Computed values

formula & case & functional & remark & result \\
\hline
Si0.5Ge0.5 grown pseudomorphically on Si(001) & Ge atom (bonded to 1 Si at 2.41 Å and 2 Ge at 2.46 to 2.53 Å; 2.0 Å from the defect's centre; 2.0 Å into the Si0.5Ge0.5 from the interface) at a Si vacancy (charge -1; spin moment 1 μB; 0.7 Å into the Si0.5Ge0.5 from the interface) in a stack & r2SCAN ΔSCF on HSE06 geometries & atoms' shifts narrowly missed their lab check; one small model of the interface; the mean of any spin-split line & Ge 2p core-level shift relative to the mean binding energy inside defect-free Si0.5Ge0.5 -0.78 eV \\
GeO2/Ge(001) interface & Ge atom (bonded to 4 Ge at 2.45 to 2.50 Å; 3.2 Å from the defect's centre; 2.0 Å into the Ge from the interface) at interstitial H (charge +1; 4.1 Å into the Ge from the interface) in a stack & HSE06 ΔSCF & atoms' shifts narrowly missed their lab check; one small model of the interface & Ge 2p core-level shift relative to the mean binding energy inside defect-free Ge 0.36 eV \\